Simulation summary

Task: estimate the r2SCAN result for monoclinic CaMgFeTe3 (space group Cm, no. 8).
Answer: crystallographic density D_x 4.49 g/cm3, energy above the convex hull of competing phases 46 meV atom⁻¹, energy of cohesion 3.54 eV/atom and density of states at the Fermi level 0.06 per eV per atom

Q: What does r2SCAN give for monoclinic SrZnO (space group C2/m, no. 12)?
A: The crystallographic density D_x is 5.71 g/cm3, the energy above the convex hull of competing phases is 40 meV atom⁻¹, the energy of cohesion is 3.99 eV/atom and the density of states at the Fermi level is 0.09 per eV per atom.

Q: What does HSE06 give for tetragonal Y5P4 (space group I4/m, no. 87)?
A: The crystallographic density D_x is 4.26 g/cm3.

Q: What does r2SCAN+rVV10 give for monoclinic ZnRh2SiS6 (space group C2/m, no. 12)?
A: The crystallographic density D_x is 4.59 g/cm3 and the energy of cohesion is 4.33 eV/atom.

Task: estimate the PBEsol result for MoCo (space group P21/m).
Answer: crystallographic density D_x 10.06 g/cm3, energy above the convex hull of competing phases 152 meV atom⁻¹ and density of states at the Fermi level 0.90 per eV per atom

Task: estimate the r2SCAN result for BaZnSbTe4 (space group I4/mcm).
Answer: crystallographic density D_x 5.17 g/cm3, energy above the convex hull of competing phases 206 meV atom⁻¹, energy of cohesion 2.78 eV/atom and density of states at the Fermi level 0.12 per eV per atom

Task: estimate the r2SCAN result for HfFeCu2 (space group Pmmn).
Answer: crystallographic density D_x 10.81 g/cm3, energy above the convex hull of competing phases 180 meV atom⁻¹, energy of cohesion 4.72 eV/atom and density of states at the Fermi level 0.52 per eV per atom

Q: What does r2SCAN give for orthorhombic Ca2MoCu (space group Pmma, no. 51)?
A: The crystallographic density D_x is 3.64 g/cm3, the energy above the convex hull of competing phases is 68 meV atom⁻¹, the energy of cohesion is 3.42 eV/atom and the density of states at the Fermi level is 0.77 per eV per atom.

Task: estimate the r2SCAN+rVV10 result for tetragonal LaAl3Te6 (space group P4/ncc, no. 130).
Answer: crystallographic density D_x 4.94 g/cm3, energy above the convex hull of competing phases 8 meV atom⁻¹ and energy of cohesion 3.91 eV/atom

Task: estimate the r2SCAN result for ZnGa2SiO6 (space group Cmcm).
Answer: crystallographic density D_x 5.44 g/cm3, energy above the convex hull of competing phases 38 meV atom⁻¹ and energy of cohesion 5.16 eV/atom

Q: What does r2SCAN+rVV10 give for orthorhombic SeO2 (space group Ama2, no. 40)?
A: The crystallographic density D_x is 4.42 g/cm3 and the energy of cohesion is 3.55 eV/atom.
As measured, SeO2 (downeyite, P42/mbc) has a density of 4.161 g/cm³ (X-ray).

Q: What does r2SCAN give for monoclinic InNb2O6 (space group C2/m, no. 12)?
A: The crystallographic density D_x is 5.41 g/cm3, the energy above the convex hull of competing phases is 109 meV atom⁻¹, the energy of cohesion is 6.10 eV/atom and the density of states at the Fermi level is 0.35 per eV per atom.